Simulation summary

WC predicts that CoPd2RuSi8 in P4mm has a density of states within about 0.4 eV of the Fermi level of 0.297 states/eV per atom.